Simulation summary

## orthorhombic SrCaZnBi2 (Cmc21, orthorhombic)
r²SCAN+rVV10 and r²SCAN results
largest longitudinal e: 0.81 C/m²
largest longitudinal d: 19.9 pC/N
largest shear d: 25.7 pC/N
size of hydrostatic d: 4.9 pC/N
largest longitudinal g: 83.8 mV m/N
largest thickness coupling k2: 5.3 %

## arsenopyrite-type RuSbTe (P21/c)
HSE06 with spin–orbit coupling results
undoped Seebeck coefficient (600 K): 394 μV/K
undoped Seebeck coefficient (900 K): 225 μV/K

## CsAuF6 (R-3)
DFT-r2SCAN results
calculated least direct gap with spin-orbit coupling: 2.88 eV

## tetragonal ZnInAlSe4 (I-4, tetragonal), calculated at 300 K
r²SCAN+rVV10 results
lattice thermal conductivity: 6.5 W/(m K)
isotopically pure lattice thermal conductivity: 6.7 W/(m K)
lattice thermal conductivity in 100 nm grains: 3.3 W/(m K)
lattice thermal diffusivity: 4.3 mm²/s
isochoric heat capacity: 1.52 MJ/(m³ K)
heat capacity weighted anharmonic linewidth percent of frequency: 0.90

## trigonal Mn2Co3Ge (P-3m1, trigonal)
DFT-PBEsol results
current weighted mean free path at 300 K: 7.6 nm
currents spin polarisation towards the majority: 100 %

## triclinic Mg7FeSi4O16 (P-1, triclinic), calculated at 600 K
r²SCAN+U results
median speed (heat carriers along the worst direction): 3.0 km/s
median lifetime (heat carriers along the worst direction): 3.2 ps

## monoclinic Ba6Y2Fe4O15 (P2/c, monoclinic)
r²SCAN+U and HSE06 results
strongest infrared line: 565 cm-1
strongest infrared line's intensity: 2311 km/mol
total infrared intensity: 20945 km/mol
highest polar longitudinal frequency: 785 cm-1

## MnF2 (Pa-3)
r²SCAN+U results
isochoric specific heat at 298 K: 0.708 J/(g K)

## monoclinic Ga2Se2S (Cc, monoclinic)
DFT-r2SCAN results
mean on site force constant (Ga): 162 N/m
mean on site force constant (Se): 134 N/m
mean on site force constant (S): 142 N/m

## BaSb (P-62m), electrons
HSE06 with spin–orbit coupling results
Seebeck coefficient at 900 K (doping 1e+18 per cm³): -325 μV/K
Seebeck coefficient at 900 K (doping 1e+19 per cm³): -388 μV/K
Seebeck coefficient at 900 K (doping 1e+20 per cm³): -233 μV/K
Seebeck coefficient at 900 K (doping 1e+21 per cm³): -92 μV/K

## cubic Cs2Sr2(CO3)3 (I213, cubic)
DFT-r2SCAN results
calculated least direct gap: 5.27 eV

## titanite-type NaTiO(PO4)
DFT-r2SCAN results
highest mode slope: 4.4 cm-1/GPa
highest mode Gruneisen parameter: 0.36
least Gruneisen parameter of modes from 50 cm-1: -1.4
bulk modulus: 92 GPa

## tetragonal BaAg2Hg2O4 (P4/nbm, tetragonal), holes in the valence band
HSE06 with spin–orbit coupling results
Seebeck coefficient at 600 K (doping 1e+18 per cm³): 649 μV/K
Seebeck coefficient at 600 K (doping 1e+19 per cm³): 451 μV/K
Seebeck coefficient at 600 K (doping 1e+20 per cm³): 258 μV/K
Seebeck coefficient at 600 K (doping 1e+21 per cm³): 99 μV/K

## half-Heusler ErAuSn (F-43m, cubic)
DFT-r2SCAN results
highest polar longitudinal frequency: 139 cm-1

## monoclinic SnNS (P21/c, monoclinic)
HSE06 with spin–orbit coupling results
undoped Seebeck coefficient with scattering by density of states (900 K): -136 μV/K

## hexagonal AlTe (aluminium monotelluride) (P63/mmc, hexagonal), calculated at 300 K
r²SCAN+rVV10 results
lattice thermal conductivity within one 100 nm grain (a): 11 W/(m K)
lattice thermal conductivity within one 100 nm grain (b): 11 W/(m K)
lattice thermal conductivity within one 100 nm grain (c): 0.84 W/(m K)

## tetragonal CaCu4P2 (P42/mnm, tetragonal)
DFT-r2SCAN results
mean on site force constant (Ca): 109 N/m
mean on site force constant (Cu): 79 N/m
mean on site force constant (P): 146 N/m

## rhombohedral ScBr3 (scandium(III) bromide) (R-3, rhombohedral), holes in the valence band
HSE06 with spin–orbit coupling results
Seebeck coefficient at 300 K (doping 1e+18 per cm³): 569 μV/K
Seebeck coefficient at 300 K (doping 1e+19 per cm³): 373 μV/K
Seebeck coefficient at 300 K (doping 1e+20 per cm³): 194 μV/K
Seebeck coefficient at 300 K (doping 1e+21 per cm³): 68 μV/K

## Heusler Ni2HfGa
DFT-r2SCAN results
remark: without LO-TO splitting
highest zone-center phonon frequency: 197 cm⁻¹

## tetragonal yttrium digermanate
DFT-r2SCAN results
mean linear thermal expansion at 300 K: 4.1 ppm/K
mean linear thermal expansion from 300 to 1000 K: 5.3 ppm/K
fully quasi harmonic thermal expansion at 300 K: 4.1 ppm/K
mean Gruneisen parameter at 300 K: 0.75
thermal pressure at 300 K: 1.8 MPa/K
zero point swelling: 0.57 % of volume

## monoclinic SrCaMnGaO5 (C2, monoclinic), calculated at 600 K
r²SCAN+U results
lattice thermal conductivity: 2.2 W/(m K)
isotopically pure lattice thermal conductivity: 2.2 W/(m K)
lattice thermal conductivity in 100 nm grains: 1.9 W/(m K)
lattice thermal diffusivity: 0.72 mm²/s
isochoric heat capacity: 3.04 MJ/(m³ K)
heat capacity weighted anharmonic linewidth percent of frequency: 5.8

## wurtzite-derived Mg2PN3
DFT-r2SCAN results
rms displacement along one axis at 0 K (Mg): 0.050 Å
rms displacement along one axis at 0 K (P): 0.037 Å
rms displacement along one axis at 0 K (N): 0.051 Å

## trigonal Ba3ZrSn2O9 (P-3m1, trigonal)
DFT-r2SCAN results
mean on site force constant (Ba): 105 N/m
mean on site force constant (Zr): 361 N/m
mean on site force constant (Sn): 410 N/m
mean on site force constant (O): 168 N/m

## monoclinic Mn5Ga6 (C2/m, monoclinic)
DFT-r2SCAN results
rms displacement along one axis at 0 K (Mn): 0.044 Å
rms displacement along one axis at 0 K (Ga): 0.043 Å

## rhombohedral As3Se2 (R-3m, rhombohedral)
DFT-r2SCAN results
superconducting gap: 0.11 meV
London penetration depth: 78 nm
coherence length: 620 nm
Sommerfeld coefficient with phonon enhancement: 6.7 mJ/(K² mol of formula units)
states of both spins at Fermi level: 0.38 per eV per atom
plasma energy: 3.1 eV

## triclinic Y3AgO6 (P-1, triclinic)
DFT-r2SCAN results
percent change of axes for 1 percent of volume (a): 0.32
percent change of axes for 1 percent of volume (b): 0.23
percent change of axes for 1 percent of volume (c): 0.40

## monoclinic AgCdAlTe3 (Cm, monoclinic), holes in the valence band
r²SCAN with spin–orbit coupling results
remark: The undoped crystal's own electrons and holes change the coefficient by 10 μV/K or more up to 10¹⁸ per cm³ at 900 K, and the second set's often at heavier doping and lower temperature too. Those values hang on the gap, and on giving electrons and holes the same relaxation time. r2SCAN usually makes a gap too narrow. HSE06 gives these bands a gap of 1.22 eV
Seebeck coefficient at 600 K (doping 1e+18 per cm³): 586 μV/K
Seebeck coefficient at 600 K (doping 1e+19 per cm³): 390 μV/K
Seebeck coefficient at 600 K (doping 1e+20 per cm³): 200 μV/K
Seebeck coefficient at 600 K (doping 1e+21 per cm³): 48 μV/K

## orthorhombic DyAsS (Pnma, orthorhombic)
r²SCAN with spin–orbit coupling results
remark: The undoped crystal's own electrons and holes change the coefficient by 10 μV/K or more up to 10¹⁹ per cm³ at 300 K, up to 10¹⁹ at 600 K and up to 10²⁰ at 900 K, and the second set's often at heavier doping and lower temperature too. Those values, of which some even have their sign reversed, hang on the gap, and on giving electrons and holes the same relaxation time. r2SCAN usually makes a gap too narrow. In the DFT code and without spin-orbit coupling, HSE06 gives these bands a gap of 0.03 eV
undoped Seebeck coefficient (c, 300 K): 43 μV/K
undoped Seebeck coefficient (c, 600 K): -25 μV/K
undoped Seebeck coefficient (c, 900 K): -50 μV/K

## ZrTc2 (P63/mmc)
DFT-r2SCAN results
electron phonon coupling lambda: 1.19
three lowest branches share of lambda: 20 %
superconducting temperature: 13 K
superconducting temperature anisotropic: 13 K
superconducting temperature by McMillan's formula: 13 K
superconducting temperature by Allen and Dynes formula: 14 K
observed: superconducting temperature 7.6 K (C14)

## orthorhombic Ba2OBr2 (Ibam, orthorhombic), mobile electrons
HSE06 with spin–orbit coupling results
highest power factor over relaxation time (300 K): 3.8 ×10¹⁰ W/(m K² s)
highest power factor over relaxation time (600 K): 13 ×10¹⁰ W/(m K² s)
highest power factor over relaxation time (900 K): 24 ×10¹⁰ W/(m K² s)

## orthorhombic Ca5In2Sb6 (Pbam, orthorhombic)
r²SCAN+rVV10 and r²SCAN results
electron Frohlich coupling: 0.377
electron polaron binding: 8.2 meV
electron polaron mass: 0.31 m_e
hole Frohlich coupling: 0.529
hole polaron binding: 11 meV
hole polaron mass: 0.47 m_e

## tetragonal Ag5BiF8 (I-4m2, tetragonal)
DFT-r2SCAN results
remark: has imaginary modes
electronic permittivity: 3.75
ionic permittivity: 10.2
refractive index: 1.94
birefringence: 0.061
reflectance below the gap: 0.102
electronic polarisability: 23.7 Å³ per formula unit